Calculated properties

[r2SCAN] additional Ar atom in a-TiSi, in one cell, at the highest saddle of the easiest endless path, with nearby atoms Ti 2.31, Ti 2.33, Ti 2.38, Ti 2.52, Ti 2.92 Å away (remark: a learned potential made the glass; no mode is imaginary here, as the unstable one also moves the host): Ar vib. freq. (lowest of 3, fixed host) = 141 cm^-1, Ar local vibrational mode (LVM) frequency (middle of three, fixed host) = 294 cm^-1, vibrational frequency ν_max of Ar (highest of 3 modes, fixed host) = 322 cm^-1